HSE12s run on GaAu4Hf (space group Cmmm), (100) facet, 9.8 Å slab finished: theoretical band gap = 0.00 eV
rVV10 run on Sn3HfS5Se3 (space group Pm) finished: shear modulus (Hill average) = 18.12 GPa, Young's modulus (Hill average) = 46.20 GPa, Poisson's ratio (Hill average) = 0.275
vdW-DF3-opt1 run on PdLa2Ca (space group Pnma) (remark: doubtful: it includes the strain energy of another functional's geometry) finished: formation energy = -0.39 eV/atom
MGGAC run on orthorhombic CaGeO3 perovskite, K(Ca), 25% K-doped (remark: doubtful: the moment doesn't fit the electron count, so bands are partly filled on this k-mesh) finished: net spin moment of the cell = 0.736 μB, largest spin moment on one atom = 0.105 μB
r2SCAN+D3(BJ)-ATM run on Ga2CuBa (space group Cmcm), (001) facet, 3.5 Å slab finished: work function = 3.71 eV
PBEsol run on CuPd3, (0001) surface slab, thickness ≈ 9 Å, Mn substituted for the outermost Cu (remark: doubtful) finished: density of states within about 0.2 eV of the Fermi level = 1.048 states/eV per atom
r2SCAN+SOC run on IrZrBa (space group P4/nmm), (100) facet, 7.0 Å slab finished: work function = 2.82 eV
MACE-MPA-0 (machine-learned potential) run on In2AgSr (space group Cmcm), neutral V(In), relative to the pure elements, supercell of 32 atoms finished: formation energy = 0.92 eV
r2SCAN run on GaNaSi (space group P63/mmc), (11-20) facet, 4.1 Å slab finished: mean distance to the nearest neighbour = 2.496 Å, distance between the film's outermost nuclei = 3.846 Å, shortest distance between two atoms = 2.298 Å
TM run on keatite (SiO2), Ir(Si) (site 1 of 2), 1 of 12 replaced (remark: doubtful: the run may have ended in a false, metastable or unconverged electronic or spin state) finished: net spin moment of the cell = 1 μB, largest spin moment on one atom = 0.635 μB
TM run on Y3SbO6 (space group R-3) (remark: doubtful: it includes the strain energy of another functional's geometry) finished: formation energy = -3.01 eV/atom
r2SCAN run on Co2Ge (space group Pnma) finished: magnetic moment = 0.56 μB/atom
r2SCAN run on Cd2SSe (space group Pmmn), (100) facet, 3.9 Å slab finished: surface energy = 0.47 J/m2
sX-LDA run on HgCdS2 (space group Pna21), (100) facet, 14.3 Å slab finished: theoretical band gap = 1.45 eV
HSE06 run on Sc2CS (space group P63/mmc), (11-20) facet, 5.1 Å slab finished: theoretical band gap = 1.18 eV
PET-OMat-S (machine-learned potential) run on Mg2YAu2 (space group I4/mmm), (100) surface, 6.1 Å film finished: surface energy = 0.85 J/m2
r2SCAN run on Sn3Ir4La2Ge (space group P-4m2) finished: lattice constant a = 4.456 Å, lattice constant c = 10.69 Å
r2SCAN run on InPd2 (space group Pnma), (001) facet, 12.4 Å slab finished: theoretical band gap = 0.00 eV
HSE06 run on RhFe4Cr (space group F-43m), Au(Rh), 1 of 4 replaced (remark: doubtful) finished: net spin moment of the cell = 65.2 μB
optB88-vdW run on Al3In4Sb7 (space group Imm2), neutral V(In) (site 1 of 2), relative to the pure elements, supercell of 28 atoms (remark: doubtful: it includes the strain energy of another functional's geometry) finished: formation energy = 2.01 eV
HSE06 run on VAlF5 (space group Immm), (001) surface, 11.3 Å film finished: ionization potential = 7.22 eV
EAM (force field) run on Ru (space group R-3m), (0001) facet, 4.3 Å slab finished: surface energy = 2.90 J/m2
PBEsol run on Mn2Al (space group I4/mmm), (110) surface, 9.7 Å film finished: surface energy = 2.58 J/m2
r2SCAN+SOC run on Rh3Ir (space group I4/mmm), (100) facet, 7.6 Å slab finished: theoretical band gap = 0.00 eV